Calculated properties

compound; space group; system; method; remark; result
TaW3; -; slab model of the (010) surface, around 9 Å thick, {110} surface in the parent cubic setting, substitutional Mo on the outermost Ta sites; HSE06; -; calculated energy gap 0.00 eV
(001) FeSb2 surface; Pnnm; 4.7 Å thick layer; r2SCAN; -; "spin polarisation of the electronic states near the Fermi level -42.73 %; largest on-site spin moment 2.422 μB"
HfPtZn; P-62m; vanadium-on-hafnium substitution, 11.1% V doping; r2SCAN; -; "lattice parameter along the a axis 7.195 Å; c-axis length 3.371 Å; ⟨d⟩ from the doped site to its 11 NNs 2.844 Å; relative variation of the volume per atom -1.466 %"
(100) PbO2 surface; Pnnm; 12.5 Å thick layer; MACE-MPA-0 (machine-learned potential); doubtful; surface energy γ 0.69 J/m2
(11-20) NiAgF2 surface; R-3m; 8.7 Å thick layer; PBEsol; -; magnetic moment per atom 0.47 μB/atom
In5GaP2Sb4; Pmm2; Cd_In (site 4 of 5), site fraction 1/10; rMS-RPBEl; doubtful: it includes the strain energy of another functional's geometry; substitution energy E_sub 0.40 eV
YbRu2Si2; -; slab model of the (100) surface, thickness ≈ 8 Å, Au substituted for the outermost Ru; r2SCAN; -; density of states within about 0.2 eV of the Fermi energy 0.481 states/eV per atom
Ag4ZnCdSi2S4Se4; P1; -; vdW-DF2; doubtful: it includes the strain energy of another functional's geometry; ΔH_mix relative to Ag2ZnSiS2Se2 (C2) and Ag2CdSiS2Se2 (C2) 3.313 meV atom⁻¹
MgCd2HgTe4; Amm2; Ga substituting for Cd, 1 in 8; r2SCAN; -; substitution energy E_sub 1.15 eV
wolframite-type MgMoO4; P2/c; Ru substituting for Mg, 1 in 4; PBEsol+DMFT; -; "maximum dynamically screened moment of a d shell in the paramagnetic state 0.033 μB; instantaneous d-shell moment (maximum over sites) 1.534 μB"
MgMnSi; P4/nmm; (100) surface, 3.8 Å film; r2SCAN; doubtful; work function 3.95 eV
Au2Ga2Sn; P63/mmc; -; HSE06; -; density of states within about 0.2 eV of the Fermi energy 0.290 states/eV per atom